- ScPtNiSn (F-43m), (110) surface, 4.5 Å film: HSE computed E_gap 0.00 eV
- Hf₅Zn₃(110) surface (P4/mmm), d_slab = 4.5 Å: MACE-MPA-0 (machine-learned potential) surface formation energy 1.55 J/m2